Simulation summary

Task: estimate the r2SCAN+rVV10 result for a film of monoclinic SrBi2O4 (100) on half-Heusler LiAlSi (110).
Answer: work of interfacial separation 0.89 J m⁻², shortest distance across the interface 1.76 angstrom and interfacial dipole -1.66 eV